* 2H-silicon carbide (P6_3mc), sheared by +2.25% between the [1-100] and [0001] axes: GFN1-xTB (tight binding) me* 0.55 m_e [lab value: unstrained SiC (alpha, wurtzite, P63mc): electron mass 0.6 m_e (300 K)]
* Zr2Pb3O7 (I4/mmm), under 3 GPa: mBJ me* 0.49 m_e
* lithium nitride hydride (Li4NH) (I4_1/a), biaxial ε∥ = -2%, (100) plane: revPBE+D3(BJ) me* 0.67 m_e
* rock-salt cesium iodide: LAK me* 0.35 m_e [lab value: CsI (CsCl type, Pm-3m): electron mass 0.96 m_e (polaron mass)]
* AlBN2 (P3m1), -1% strain applied along the [11-20] axis: DFT (PBEsol) me* 0.49 m_e
* Ti2CaSrO6 (I-42m), biaxial ε∥ = -1.5%, (001) plane: DFT (PBEsol) (remark: doubtful) me* 0.84 m_e
* ZnCdCl4 (C2/m): BLYP+D3 me* 0.39 m_e
* VTa3Se10 (Amm2): DFT (r2SCAN) (remark: doubtful) me* 1.74 m_e
* KRbInNaCl6 (F-43m): DFT (PBEsol) me* 0.42 m_e
* SnGe3HfSiN8 (Pm), -0.75% strain applied along the [100] axis: DFT (PBE) me* 0.27 m_e
* Sc2Ge2Se5 (P-3m1): DFT (PBE) me* 0.24 m_e
* WSnO5 (Pmn2_1): DFT (PBEsol) me* 0.64 m_e
* zinc sulphide (ZnS) (P6_3mc), (11-20) biaxial strain, ε∥ = +1.6%, ε⊥ = 0: DFT (PBEsol) me* 0.16 m_e [lab value: unstrained ZnS (phase not stated): electron mass 0.28 m_e (at Γ)]
* Cd2Zn3MgO6 (Cm): PW91 me* 0.14 m_e
* Pb4S2SeTe (P3m1): DFT (LDA) me* 0.23 m_e
* tin nitride (Sn3N4) (I-43d): TPSS me* 0.11 m_e
* PbCl2-type strontium fluoride: DFT (r2SCAN) me* 0.49 m_e
* MoWS3Se (P3m1), biaxial ε∥ = -1%, (0001) plane: PBE+D3(BJ) me* 0.50 m_e
* pyrite-type magnesium ditelluride (Pa-3), biaxial ε∥ = +1.5%, (111) plane: DFT (r2SCAN) me* 0.56 m_e
* Cd5SeTe4 (R3m), biaxial ε∥ = -1.2%, (0001) plane: optB88-vdW me* 0.05 m_e
* rhombohedral germanium telluride: PW91 me* 0.27 m_e
* TaCuO3 (R-3c): DFT (r2SCAN) me* 0.57 m_e
* rock-salt potassium chloride (Fm-3m): PBE+D3(BJ) me* 0.45 m_e [lab value: electron mass 0.922 m_e (polaron mass, cyclotron resonance)]
* Ca2HfSnO6 (I4/m): DFT (PBE) me* 0.40 m_e